Computed values

hexagonal Sn<sub>3</sub>La<sub>5</sub>I (#193)
functional: DFT (r2SCAN)
DOS within ~0.4 eV of E<sub>F</sub>: 0.784 states/eV per atom

CuAl2-type In<sub>2</sub>Ag
functional: DFT (r2SCAN)
DOS within ~0.4 eV of E<sub>F</sub>: 0.352 states/eV per atom

C15 Al<sub>2</sub>Ca (#227), Ge substituting for Al, sublattice concentration 1/16
functional: RPBE+D3
DOS within ~0.4 eV of E<sub>F</sub>: 0.481 states/eV per atom

Ni4Al3Sn (Im-3m), neutral Al-on-Ni antisite, 32-atom cell
functional: LAK
DOS within ~0.4 eV of E<sub>F</sub>: 0.294 states/eV per atom

orthorhombic NiCo<sub>4</sub>Fe<sub>5</sub> (#65), Mn substituting for Fe (next to 4 Co and 4 Ni), Mn doping level: 20%
functional: WC
DOS within ~0.4 eV of E<sub>F</sub>: 0.833 states/eV per atom
spin polarization around the Fermi energy: -48.93 %
total magnetic moment per cell: 21.7 Bohr magnetons
largest on-site spin moment: 3.084 Bohr magnetons

PbSiGe2 (R3m), neutral Ge interstitial, 28-atom cell
functional: DFT (LDA)
DOS within ~0.4 eV of E<sub>F</sub>: 0.249 states/eV per atom

TiNbN2 (I41/amd)
functional: SCAN
DOS within ~0.4 eV of E<sub>F</sub>: 0.442 states/eV per atom

A15 triniobium tin, neutral Sn vacancy, 32-atom supercell
functional: DFT (LDA)
remark: doubtful: the average over energy may be far from the value at the Fermi level itself, and can even change the other way
DOS within ~0.4 eV of E<sub>F</sub>: 1.257 states/eV per atom

tetragonal Cu<sub>9</sub>NiPt<sub>2</sub> (#123)
functional: DFT (LDA)
remark: doubtful
DOS within ~0.4 eV of E<sub>F</sub>: 0.465 states/eV per atom

MoB (C2/c)
functional: DFT (r2SCAN)
DOS within ~0.4 eV of E<sub>F</sub>: 0.411 states/eV per atom

monoclinic TaTiO<sub>4</sub> (#14)
functional: LDA+U
DOS within ~0.4 eV of E<sub>F</sub>: 0.218 states/eV per atom
spin polarization around the Fermi energy: 57.09 %
largest on-site spin moment: 0.775 Bohr magnetons

GaMo<sub>2</sub>C MAX phase (#194), neutral C vacancy, 32-atom supercell
functional: DFT (r2SCAN)
DOS within ~0.4 eV of E<sub>F</sub>: 0.494 states/eV per atom